{"formula": "thortveitite-type indium digermanate", "case": "substitutional Cu on the In site, 1/6 substitution", "xc": "HSE", "computed maximum bandgap in the neighbourhood of the Fermi energy [eV]": 2.485, "computed occupied-unoccupied gap [eV]": 2.485, "net spin magnetisation per cell [μ_B]": 2, "highest spin moment of any atom [μ_B]": 1.132, "expt.": "undoped In2Ge2O7 (C2/m): band gap 4.43 eV"}
{"formula": "Ni2P2O7", "sg": "C2/m", "case": "neutral O vacancy (site 2 of 3), 33-atom cell", "xc": "r²SCAN", "remark": "not the ground state", "computed maximum bandgap in the neighbourhood of the Fermi energy [eV]": 1.737, "computed occupied-unoccupied gap [eV]": 1.737}
{"formula": "tetragonal Cd4MnS4Se", "sg": "I-4", "xc": "GGA-PBEsol", "computed maximum bandgap in the neighbourhood of the Fermi energy [eV]": 0.469, "computed occupied-unoccupied gap [eV]": 0.469}
{"formula": "monoclinic ScTaO4 (scandium orthotantalate)", "sg": "P2/m", "case": "neutral Ta monovacancy, 24 atoms/cell", "xc": "HSE06+D3(BJ)", "remark": "doubtful: the cell, or its vacuum, may be too small for this result", "computed maximum bandgap in the neighbourhood of the Fermi energy [eV]": 2.664, "computed occupied-unoccupied gap [eV]": 2.664, "net spin magnetisation per cell [μ_B]": 3, "highest spin moment of any atom [μ_B]": 0.813}